At the HSE06 hybrid DFT level, boron on the carbon site (BC) in 4H-carborundum (P6₃mc) (4H polytype, charge +1, spin 1, on the quasi-cubic site of C, about Cs symmetry, nucleus: Si with 3 C at 1.86 to 1.89 Å and 1 B at 2.01 Å, 2.01 Å from the atom with the most spin, mean of 2 alike) (remark: the ground state is unsure; the isotropic part lacks core polarization) shows a ²⁹Si A-tensor principal component of least magnitude of -12.5 MHz, a ²⁹Si hyperfine parameter A_2 (principal values ordered by magnitude) of 15.9 MHz and a ²⁹Si A-tensor eigenvalue of greatest magnitude of 16.4 MHz.

According to RPBE, an As dangling bond (backed by two Ga and one As) near the interface of Al2O3 on As-terminated GaAs(001) (1.2 Å into the GaAs from interface 1, the upper As-terminated (001) face of GaAs against Al2O3, total charge 0, reaction: As• + H2 → As-H + H) (remark: one path at one site in one model; a route with other bond changes is lower; the released atom ends up bonded, not free; not checked against measurements) has a forward reaction barrier of 0.93 eV and a reverse reaction barrier of 0.45 eV.

According to PBE0-D3(BJ)//ωB97X-D3(BJ), the gas-phase dissociative electron attachment e⁻ + HfHF3 → HfF3⁻ + H (remark: not checked against measurements) has a 0 K thermochemical threshold energy of 2.14 eV.

According to LAK on r2SCAN geometries, heavily magnesium-doped GaN (P63mc, 6.25% of the gallium replaced, 2.7×10²¹ dopant atoms/cm³) (neutral dopants on a regular lattice, r2SCAN cell of the dopant-free crystal, SOC off) (remark: not checked against measurements) has a root-mean-square matrix element for hole scattering by dopants, multiplied by the cell volume, at wavevector transfer 0.61 Å⁻¹ and 0.17 eV from the band edge of 19 eV Å³.

According to BEEF-vdW on rev-vdW-DF2 geometries, an ordered monolayer of the thiol C2H6S (R-SH → RS* + ½ H2, R = ethyl) on pristine Cu(111) (areal density 4.55 nm⁻², 1-molecule supercell) (remark: not checked against measurements; without the metal adatoms that real thiolates bind) has a monolayer formation energy per molecule from the uncoated substrate and the vapor (negative values favorable) of -0.82 eV.

According to RPBE at r2SCAN's lattice, the silicon-vacancy pair (SiY–VY) in cubic yttrium(III) oxide (Ia3̄) (charge -2, C1 symmetry, local vibrational mode: the 3rd highest of 4, mainly a stretch of O-Si) (remark: its lab check passed, but had no case like this) has a harm. freq. of 740 cm-1.

At the r2SCAN-D4/SMD//B3LYP-D4 level, Si–N bond cleavage in the silicon nitride cluster model SiF₃-N(SiH₃)₂ by HF with acetic acid in aqueous solution (explicit solvation by 3 extra waters, 1 molar etchant in preassociated form, associative channel) (remark: this method missed its lab check; ωB97M-V's Si-N barriers are far below those from measured etch rates) shows a Gibbs free energy of activation ΔG‡ at 25 °C for the greatest climb from the reactants or any previously reached minimum (whether or not on the path) of 34.9 kJ mol⁻¹ and a log10 k (Eyring, per bond, k in s⁻¹, 25 °C, 1 M preassociated etchant) of 6.7.

At the r2SCAN+rVV10 level, GaN, layered hexagonal, buckling suppressed by constraint, Gd dopant on 25% of cation sites (no applied stress, one SQS realization with cell contents Ga₃₆Gd₁₂N₄₈) (remark: not checked against measurements) shows a relative energy with respect to the wurtzite phase of 336.0 meV per formula unit.

According to r2SCAN with semicore states, an In atom (bonded to 5 O at 2.08 to 2.31 Å) in amorphous InGaO_x (In/Ga = 3/1) (pristine, quenched model 3) (remark: such values missed their lab check, which had only other elements; a learned potential made the glass) has a C_Q (e²qQ/h) of ¹¹⁵In of -327 MHz.

According to r2SCAN-D4//ωB97X-D3(BJ), dissociative ionization of gaseous RuF₂Cl₂ into RuFCl₂ + F⁺ + 2 e⁻ by electron impact (remark: not checked against measurements; a ground state's spin is unsure) has a 0 K thermochemical threshold energy of 20.92 eV.

According to B3LYP-D4/C-PCM, the first transition state in the aqueous cleavage of the Si-N bond of Si(NH2)2F-NHSiH3 (a cluster model of silicon nitride) by H2O2 (keeping its O-O bond) (3 further explicit waters, etchant at 1 mol/L, associative path; at this point: Si-O forms) has a Si(central)–N(leaving) bond length of 1.713 angstrom, an abs(ν_imag) of 73 cm-1, an interatomic distance r(Si-O) for the developing bond of 2.449 angstrom and a forming bond–leaving group bond angle of 82 deg.

According to r2SCAN+rVV10, Ta_4/h-BN monolayer (lowest-energy non-flat-lying structure) has a shortest Ta-Ta distance in the cluster of 2.53 angstrom, a shortest interatomic distance to N in the surface of 2.30 angstrom, a total Bader charge of the cluster of 1.03 e, a Hirshfeld-partitioned net spin moment on the supported cluster of 0.1 μ_B and a binding energy of the cluster to the surface, relative to the free cluster in the same frozen geometry (positive if bound) of 2.17 eV.

At the r2SCAN meta-GGA level, P42/nmc tetragonal HfO₂, Al on 6.25% of cation sites, compensating O vacancies on 1.56% of O sites (lattice-matched to the polar phase's (001) plane under +1% biaxial strain, own minimum-energy orientation, cation disorder from a single Hf₃₀Al₂O₆₃ SQS) (remark: not checked against measurements; the tetragonal cell is distorted, and is tetragonal only on average) shows an average ion-clamped dielectric constant ε_∞ of 4.57.

According to HSE06 on r2SCAN geometries, an O atom (bonded to 2 In and 1 Ga at 1.87 to 2.11 Å) in a-InGaZnO₄ at a low density of 5.53 g/cm³ (pristine, quenched model 4) (remark: such values missed their lab check; a learned potential made the glass) has a ¹⁷O NMR quadrupolar coupling parameter C_Q of 2.56 MHz.

At the r2SCAN ΔSCF on r2SCAN+rVV10 geometries level, a Zn atom (in C2H5Zn; bonded to C, and to 3 Al of the surface) of reacted ZnEt2 (split into C2H5Zn (on Al) and C2H5 (on Al)) on bare Al(111) (coverage 0.91 per nm²) (remark: not checked against measurements; other products may be lower) shows a core-level Zn 2p3/2 binding-energy shift (relative to Zn bonded to 2 C in gaseous ZnEt2, after adding the adsorbate-free surface's work function) of -2.96 eV, an initial-state part of the Zn 2p3/2 shift (relative to Zn bonded to 2 C in gaseous ZnEt2, after adding the adsorbate-free surface's work function) of 0.42 eV and a final-state (screening) part of the Zn 2p3/2 shift (relative to Zn bonded to 2 C in gaseous ZnEt2, after adding the adsorbate-free surface's work function) of -3.38 eV.

At the rev-vdW-DF2 level, CH3 adsorbed on Al/Ni-terminated NiAl(110) precovered with 8.5 CH3 per nm² (surface cell area 0.94 nm²) (remark: this method missed its lab check on clean surfaces) shows an adsorption energy, with more negative values meaning stronger binding of -0.88 eV and a change in adsorption energy relative to the clean surface (positive = weaker binding) of 0.81 eV.